According to mTASK, monoclinic Mo₃S₃Se₂Te (space group Cm) has a hole conductivity effective mass (directional harmonic mean) of 0.878 m_0.
At the SevenNet-l3i5 (machine-learned potential) level, orthorhombic HfSn₂GeO₈ (space group Cmm2) shows a modulus of rigidity (Hill average) of 93.81 GPa, a Young's modulus E in the Hill approximation of 241.8 GPa, a ν (Hill average) of 0.289, a polycrystalline longitudinal sound velocity of 6.642 km/s, a polycrystalline transverse sound velocity of 3.618 km/s and a Debye temperature derived from elastic moduli of 526.2 K.
According to r²SCAN, rhombohedral Ti₂CSn (space group R3̄m) has an electronic DOS in a window of about ±0.2 eV centered on the Fermi energy of 0.566 states/eV per atom, a Fermi velocity averaged over the Fermi surface of 4.163 10⁵ m/s, a directionally averaged bare plasma frequency of 4.600 eV, an unscreened plasma energy in the basal plane of 5.081 eV, an intraband plasma frequency ω_p (E ∥ c) of 3.439 eV and a ρ × λ (directional average) of 11.86 10⁻¹⁶ Ω m².
At the SG4 level, monoclinic W₃SiGe₅ (space group C2) shows a ΔH_mix relative to WSi₂ (P6222) and WGe₂ (P6222) of 14.51 meV/atom.
At the HSE level, CrB3 (space group R-3m) (remark: without LO-TO splitting) shows an ω_max(Γ) of 1027 1/cm.
At the TM level, tetragonal Zr₆CB₅ (space group P4/mmm) (same cell size and shape as Zr₆CN₅) shows an electronic DOS in a window of about ±0.4 eV centered on the Fermi energy of 0.466 states/eV per atom.
At the r²SCAN level, tetragonal AuAl₃As₂Se₂ (space group P4̄m2) shows a calculated E_gap of 1.04 eV.
At the DFT-LDA level, rhombohedral Sr₂BN₂I (space group R3̄m) (remark: doubtful: it includes the strain energy of another functional's geometry) shows an E_f of -1.52 eV/atom.